Computed values

sinoite (N$_{2}$OSi$_{2}$)
functional: r2SCAN meta-GGA
m$_{h}$* (harmonic average over directions): 2.436 m_0

MoS$_{8}$W$_{3}$ (Imm2), +2% biaxial strain in the (010) plane
functional: PBE+D3(BJ)
CBM effective mass: 0.54 m_0